Simulation summary

With RPA@r2SCAN, we obtain for monoclinic PdSiS4 (#10) (remark: doubtful: it includes the strain energy of another functional's geometry) an E_form of -0.57 eV per atom.